{"compound": "monoclinic calcium pyroniobate (Ca₂Nb₂O₇)", "space_group": "C2/m", "system": "holes in the valence band", "method": "HSE06 + SOC", "Seebeck coefficient (1e+18 cm⁻³ doping, 300 K) [uV/K]": 732, "Seebeck coefficient (1e+19 cm⁻³ doping, 300 K) [uV/K]": 534, "Seebeck coefficient (1e+20 cm⁻³ doping, 300 K) [uV/K]": 339, "Seebeck coefficient (1e+21 cm⁻³ doping, 300 K) [uV/K]": 166}
{"compound": "trigonal Mg₂TeSe", "space_group": "P3m1", "system": "holes in the valence band", "method": "r²SCAN + SOC", "Seebeck coefficient (1e+18 cm⁻³ doping, 900 K) [uV/K]": 628, "Seebeck coefficient (1e+19 cm⁻³ doping, 900 K) [uV/K]": 430, "Seebeck coefficient (1e+20 cm⁻³ doping, 900 K) [uV/K]": 237, "Seebeck coefficient (1e+21 cm⁻³ doping, 900 K) [uV/K]": 91}
{"compound": "tetragonal MgCd₄O₅", "space_group": "I-4", "method": "r²SCAN + SOC", "remark": "The undoped crystal's own electrons and holes change the coefficient by 10 μV/K or more up to 10¹⁸ per cm³ at 600 K and up to 10¹⁹ at 900 K, and the second set's often at heavier doping and lower temperature too. Those values, of which some even have their sign reversed, hang on the gap, and on giving electrons and holes the same relaxation time. r2SCAN usually makes a gap too narrow. HSE06 gives these bands a gap of 1.62 eV", "undoped thermopower at 600 K with ∇T along a [uV/K]": -462, "undoped thermopower at 900 K with ∇T along a [uV/K]": -304, "undoped thermopower at 600 K with ∇T along c [uV/K]": -452, "undoped thermopower at 900 K with ∇T along c [uV/K]": -296}
{"compound": "tetragonal AgCuGa₂Se₄", "space_group": "I-4", "system": "holes in the valence band", "method": "r²SCAN + SOC", "remark": "The undoped crystal's own electrons and holes change the coefficient by 10 μV/K or more up to 10¹⁸ per cm³ at 600 K and up to 10¹⁹ at 900 K, and the second set's often at heavier doping and lower temperature too. Those values, of which some even have their sign reversed, hang on the gap, and on giving electrons and holes the same relaxation time. r2SCAN usually makes a gap too narrow. HSE06 gives these bands a gap of 1.28 eV", "Seebeck coefficient (1e+18 cm⁻³ doping, 300 K) [uV/K]": 470, "Seebeck coefficient (1e+19 cm⁻³ doping, 300 K) [uV/K]": 284, "Seebeck coefficient (1e+20 cm⁻³ doping, 300 K) [uV/K]": 146, "Seebeck coefficient (1e+21 cm⁻³ doping, 300 K) [uV/K]": 66}
{"compound": "rhombohedral Sr₃LaRhO₆", "space_group": "R-3c", "system": "temp. 300 K", "method": "r²SCAN", "κ_L [W m⁻¹ K⁻¹]": 3.6, "isotope-pure lattice thermal conductivity (LTC) [W m⁻¹ K⁻¹]": 3.6, "κ_lat (grain size 100 nm) [W m⁻¹ K⁻¹]": 2.8, "phononic thermal diffusivity [mm²/s]": 1.5, "volumetric heat capacity at constant volume [MJ/(m³ K)]": 2.37, "heat-capacity-weighted anharmonic linewidth-to-frequency ratio in percent": 2.2}
{"compound": "tetragonal Li₂GaAlSe₄", "space_group": "I-4", "method": "r²SCAN", "specific heat capacity at constant volume c_V (T = 298 K) [J/(g K)]": 0.421}
{"compound": "monoclinic Bi₆CoO₈(SO₄)₂", "space_group": "C2", "method": "r²SCAN+U and HSE06", "static k value": 23}
{"compound": "CaMgP2O7", "space_group": "P-1", "system": "electrons", "method": "HSE06 + SOC", "Seebeck coefficient (1e+18 cm⁻³ doping, 300 K) [uV/K]": -403, "Seebeck coefficient (1e+19 cm⁻³ doping, 300 K) [uV/K]": -212, "Seebeck coefficient (1e+20 cm⁻³ doping, 300 K) [uV/K]": -68}
{"compound": "α-titanium nitride iodide", "space_group": "Pmmn", "method": "HSE06 + SOC", "intrinsic electrical conductivity divided by the relaxation time at 300 K [×10¹⁸ per Ω m s]": 0.00023, "intrinsic electrical conductivity divided by the relaxation time at 600 K [×10¹⁸ per Ω m s]": 0.053, "intrinsic electrical conductivity divided by the relaxation time at 900 K [×10¹⁸ per Ω m s]": 0.42}
{"compound": "CrAu4", "space_group": "I4/m", "method": "PBEsol", "room-temperature resistivity [μΩ cm]": 8}
{"compound": "orthorhombic AuAsTe", "space_group": "Pca2₁", "method": "r²SCAN+rVV10 and r²SCAN", "maximum TSM electromechanical coupling k² [%]": 0.5, "highest transverse thin-film piezoelectric coefficient e_31,f [C/m²]": 0.14, "largest piezoelectric energy harvesting (PEH) figure of merit [GPa]": 0.1}
{"compound": "rhombohedral sodium yttrium sulfide (NaYS₂)", "space_group": "R-3m", "system": "n-type carriers", "method": "r²SCAN + SOC", "Seebeck coefficient (1e+18 cm⁻³ doping, 300 K) [uV/K]": -540, "Seebeck coefficient (1e+19 cm⁻³ doping, 300 K) [uV/K]": -343, "Seebeck coefficient (1e+20 cm⁻³ doping, 300 K) [uV/K]": -160, "Seebeck coefficient (1e+21 cm⁻³ doping, 300 K) [uV/K]": -45}
{"compound": "orthorhombic BaMg₂O₃", "space_group": "Immm", "system": "temp. 300 K", "method": "r²SCAN", "50% quantile of the κ_L-weighted phonon frequency distribution for a 100 nm grain size [cm⁻¹]": 208, "90% quantile of the κ_L-weighted phonon frequency distribution for a 100 nm grain size [cm⁻¹]": 422}
{"compound": "rhombohedral NaTbS₂", "space_group": "R-3m", "system": "n-type carriers", "method": "HSE06", "peak τ-scaled power factor σS²/τ at 300 K [×10¹⁰ W/(m K² s)]": 12, "peak τ-scaled power factor σS²/τ at 600 K [×10¹⁰ W/(m K² s)]": 33, "peak τ-scaled power factor σS²/τ at 900 K [×10¹⁰ W/(m K² s)]": 60}
{"compound": "cubic Ti₄As₃", "space_group": "I-43d", "method": "r²SCAN", "temperature coefficient of resistivity at 300 K [% per K]": 0.37, "resistivity ρ at T = 77 K [μΩ cm]": 15, "ρ_wire (8 nm, 300 K, best of three axes) [μΩ cm]": 140, "current-weighted electron mean free path at 300 K [nm]": 1.7, "Drude relaxation time at 300 K [fs]": 5.9, "electronic thermal conductivity κ_e at 300 K estimated using the Wiedemann-Franz law [W m⁻¹ K⁻¹]": 6.2}
{"compound": "orthorhombic BaMoON₂", "space_group": "C222₁", "system": "holes in the valence band", "method": "HSE06 + SOC", "peak τ-scaled power factor σS²/τ at 300 K [×10¹⁰ W/(m K² s)]": 17, "peak τ-scaled power factor σS²/τ at 600 K [×10¹⁰ W/(m K² s)]": 26, "peak τ-scaled power factor σS²/τ at 900 K [×10¹⁰ W/(m K² s)]": 29}